First-principles data

Within GFN1-xTB (tight binding), a freestanding sheet of WNbS₃Se (+0.75% uniaxial strain in its plane, at right angles to a shortest lattice vector) is found to have a D(E) averaged from about 0.2 eV below to about 0.2 eV above E_F of 0.758 states/eV per atom, an E_strain of 0.415 meV per atom and a uniaxial membrane stress (negative in compression) of 0.535 N/m. HgZnSTe (space group P3m1, #156) (at 6 GPa) was studied in GGA-PBEsol, where its atomic volume equals 24.0 Å³ per atom. Within GGA-PBE, CuAgAl intermetallic (space group Pmmm, #47) is found to have an atomic volume of 18.5 Å³ per atom. Within GGA-PBEsol, GaAlSe3 (space group Cm) is found to have an atomic volume of 22.1 Å³ per atom. Ge₂ZrNbO₆ (space group P4/mmm, #123) was studied in SevenNet-0 (machine-learned potential), where its atomic volume equals 13.9 Å³ per atom. ZrSnC2 (space group P-4m2) was studied in r²SCAN (remark: doubtful: it includes the strain energy of another functional's geometry), where its ΔH_f equals 0.20 eV atom⁻¹. hcp hafnium (space group P6₃/mmc, #194) was studied in optB88-vdW, where its D(E) averaged from about 0.2 eV below to about 0.2 eV above E_F equals 0.793 states/eV per atom and its avg. Fermi velocity v_F equals 4.004 10⁵ m/s. Within GGA-PBE, RhCo₄Ni intermetallic (space group Cm, #8) is found to have a unit-cell edge length a of 9.278 Å, a b lattice parameter of 2.570 Å, a c-axis length of 6.008 Å, a crystal density of 9.532 g/cm^3, an average nearest-neighbour interatomic distance of 2.476 Å and an interaxial angle β in the conventional cell of 104.9 degrees. Within DFT-LDA, zirconia (space group P4₂/nmc, #137) is found to have a computed min. direct gap of 4.097 eV. In the lab, ZrO2 (tetragonal, P42/nmc) shows a smallest direct gap of 5.87 eV (film, nanostructure, 5 nm layers in Al2O3 nanolaminate, Al2O3 absorption subtracted, optical transmission and reflection). Within PW91, rutile titanium dioxide (-3% biaxial strain in the (001) plane, other dimensions held) is found to have a computed energy gap of 1.86 eV. When unstrained TiO2 (rutile, P42/mnm) is measured, the band gap is 3.02 eV (direct). Zn₂SSe (space group Cm, #8) was studied in HSE06@PBE, where its computed min. direct gap equals 2.784 eV. hafnium zirconium tungsten carbide (HfZrWC) (space group P-6m2, #187) (-3% uniaxial strain along [0001]) was studied in r²SCAN, where its D(E) averaged from about 0.2 eV below to about 0.2 eV above E_F equals 0.781 states/eV per atom, its E_strain equals 11.99 meV per atom and its stress along the uniaxial loading direction (positive for tension) equals -7.922 GPa. Within GGA-PBE, TiSi₄C₅ (space group R3m, #160) (+1% biaxial strain in the (0001) plane) is found to have a hole conductivity effective mass (directional harmonic mean) of 0.814 m_e. W₃MoSSe₇ (space group P3m1, #156) was studied in PET-MAD-S 1.6 (machine-learned potential) (remark: doubtful: it includes the strain energy of another functional's geometry), where its ΔH_f equals -0.67 eV atom⁻¹. Within GGA-PBEsol, W₉Zr intermetallic (space group P-6m2, #187) is found to have a D(E) averaged from about 0.2 eV below to about 0.2 eV above E_F of 1.014 states/eV per atom. Within GGA-PBE, Co₂AgCu intermetallic (space group P-6m2, #187) is found to have an orientationally averaged ρλ figure of merit of 7.628 10⁻¹⁶ Ω m², a ρλ perpendicular to the c-axis of 6.229 10⁻¹⁶ Ω m² and a ρλ along the c-axis of 13.85 10⁻¹⁶ Ω m².